Computed values

gas-phase reaction WOF4 + H2 → W(O)HF3 + HF; ωB97M(2)//PBE0-D3(BJ) (remark: not checked against measurements); enthalpy of activation at 298 K (one step, relative to separated reactants): 160.5 kJ mol⁻¹
the gas-phase reaction Si(CH3)3(N(C(CH3)(NCH3))(CH3)) → Si(CH2)(CH3)(N(C(CH3)(NCH3))(CH3)) + CH4; ωB97M-V//PBE0-D3(BJ) (remark: this method missed its lab check on main-group barriers); activation enthalpy ΔH‡ at 298 K, one step: 325.5 kJ mol⁻¹
the gas-phase reaction Nb(OtBu)5 → Nb(OH)(OtBu)4 + Me2C=CH2; ωB97M-V (remark: not checked against measurements); ΔH‡_298K for a single step: 197.3 kJ mol⁻¹; activation Gibbs energy ΔG‡ at 298 K and 1 bar for a single step: 194 kJ mol⁻¹; activation Gibbs energy ΔG‡ at 500 K and 1 bar for a single step: 191 kJ mol⁻¹; activation Gibbs energy ΔG‡ at 700 K and 1 bar for a single step: 189 kJ mol⁻¹; entropy change from reactants to transition state at 298 K and 1 bar, one step: 12 J/(mol K)
vapor-phase conversion of Ni(CO)3 and N2O to NiO(CO)3 and N2 via oxygen transfer; ωB97M-V//ωB97X-D3(BJ) (remark: this method missed its lab check on activation energies; a far lower saddle may exist); TS enthalpy relative to isolated reactants (triplet surface, T = 298 K): 200.6 kJ mol⁻¹
gas-phase reaction Sb(OEt)3 + H2O → Sb(OH)(OEt)2 + EtOH; r²SCAN-D4//PBE0-D3(BJ) (remark: not checked against measurements; the barrier from the reactants' complex may be much higher); enthalpy of activation at 298 K (one step, relative to separated reactants): 25.0 kJ mol⁻¹
gas-phase reaction SiMe(OMe)3 + H2O → SiMe(OH)(OMe)2 + MeOH; CCSD(T)//PBE0-D3(BJ) (remark: not checked against measurements; the barrier from the reactants' complex may be much higher); enthalpy of activation at 298 K (one step, relative to separated reactants): 98.7 kJ mol⁻¹
gas-phase reaction InMe2(NiPr2) → InMe2(NHiPr) + propene; PBE0-D3(BJ) (remark: not checked against measurements); ΔH‡_298K for a single step: 260.0 kJ mol⁻¹; entropy change from reactants to transition state at 298 K and 1 bar, one step: 0 J/(mol K)
SiF4 + SiH2Cl2 → SiClF3 + SiH2ClF (gas-phase ligand exchange); r²SCAN-D4//ωB97X-D3(BJ) (remark: not checked against measurements); activation enthalpy at 298 K relative to the separated reactants on the singlet surface: 146.4 kJ mol⁻¹